First-principles data

H-LaBO3 in P21/m, (11-2) surface by r²SCAN+rVV10 → surface energy 0.98 J/m2
monoclinic Sb<sub>3</sub>S<sub>4</sub>Cl(110) surface in Cc by r2SCAN → surface energy 0.10 J/m2
LiPbInO4 in Imma, No. 74, (011) slab by r2SCAN → surface energy 1.10 J/m2
rhombohedral ordered KTa<sub>0.75</sub>Nb<sub>0.25</sub>O<sub>3</sub>(11-20) surface in R-3m by r2SCAN → surface energy 1.12 J/m2
wurtz-stannite Cu<sub>2</sub>MgSiS<sub>4</sub>(110) surface by r²SCAN+U → surface energy 0.40 J/m2
cubic intermetallic La<sub>2</sub>Rh<sub>3</sub>Bi<sub>2</sub>(211) surface in I2<sub>1</sub>3 by r²SCAN+rVV10 → surface energy 1.05 J/m2
monoclinic Na<sub>3</sub>BiMg<sub>2</sub>O<sub>6</sub> (sodium bismuth magnesium oxide) in C2/m, (10-1) face by r²SCAN+rVV10 → surface energy 1.03 J/m2
tetragonal ZnBeTe<sub>2</sub> (zinc beryllium telluride) in I-42d, (102) face by r²SCAN+rVV10 → surface energy 0.50 J/m2
cubic ordered LaTe<sub>0.75</sub>S<sub>0.25</sub>(100) surface in Pm-3m by r²SCAN+rVV10 → surface energy 0.59 J/m2
trigonal K<sub>4</sub>Hf<sub>5</sub>O<sub>12</sub> (potassium hafnium oxide) in P-3m1, (11-22) face by r2SCAN → surface energy 1.09 J/m2
hexagonal Gd<sub>3</sub>CdAlS<sub>7</sub> (gadolinium cadmium aluminum sulfide) in P6<sub>3</sub>, (10-10) face by r2SCAN → surface energy 0.63 J/m2
Y2Rh3Ga5 in Ibam, (211) surface by r2SCAN → surface energy 1.51 J/m2
NaCaMgFeSi4O12 in C2, (100) surface by r²SCAN+U → surface energy 1.58 J/m2
Cu3TiTe4 in P-43m, (211) surface by r2SCAN → surface energy 0.49 J/m2
hexagonal Sr(SH)I(0001) surface in P6<sub>3</sub>mc by r²SCAN+rVV10 → surface energy 0.26 J/m2
Sr7In3N2 in Cmmm, (041) surface by PBEsol → surface energy 0.63 J/m2
rhombohedral Li<sub>2</sub>ZrWO<sub>6</sub> (lithium zirconium tungsten oxide) in R3, (01-12) face by PBEsol (remark: may be polar) → surface energy 1.28 J/m2
monoclinic Dy<sub>2</sub>GeO<sub>5</sub>(20-1) surface in C2/c by r²SCAN+rVV10 → surface energy 1.20 J/m2
ErNi4P2 in P42/mnm, (110) surface, no spin by r2SCAN → surface energy 1.93 J/m2
orthorhombic Cu<sub>2</sub>CdSnTe<sub>2</sub>Se<sub>2</sub>(001) surface in Fmm2 by r2SCAN → surface energy 0.27 J/m2
monoclinic Sc<sub>5</sub>SbSe<sub>5</sub>(131) surface in Cm by r2SCAN → surface energy 0.51 J/m2
Y2AlGe3 in Pnma, (211) surface by r2SCAN → surface energy 0.90 J/m2
tetragonal SrZnBr<sub>4</sub> (strontium zinc bromide) in I4<sub>1</sub>/a, (110) face by r2SCAN → surface energy 0.20 J/m2
K2MgGeTe4 in I-42m, (110) surface by r²SCAN+rVV10 (remark: may be polar) → surface energy 0.72 J/m2
tetragonal intermetallic Nb<sub>4</sub>NiBi<sub>2</sub>(110) surface in I4/mcm, no spin by r2SCAN → surface energy 0.81 J/m2
Sc5SbSe4 in Immm, (011) surface by r2SCAN → surface energy 0.66 J/m2
rhombohedral Ba<sub>3</sub>Lu<sub>4</sub>O<sub>9</sub> (barium lutetium oxide) in R32, (01-15) face by r2SCAN → surface energy 1.11 J/m2
orthorhombic intermetallic Ca<sub>2</sub>LaRh(041) surface in Cmcm by r2SCAN → surface energy 0.55 J/m2
tetragonal intermetallic LaHfPd<sub>6</sub>(001) surface in P4/mmm by r2SCAN → surface energy 1.40 J/m2
monoclinic Al<sub>2</sub>Ge<sub>2</sub>O<sub>7</sub>(111) surface in C2/c by r2SCAN → surface energy 1.45 J/m2
tetragonal LuNi<sub>4</sub>P<sub>2</sub> (lutetium nickel phosphide) in P4<sub>2</sub>/mnm, (211) face, no spin by r2SCAN → surface energy 1.71 J/m2
BaSnGe3O9 in P-6c2, (10-10) surface by r2SCAN (remark: may be polar) → surface energy 1.35 J/m2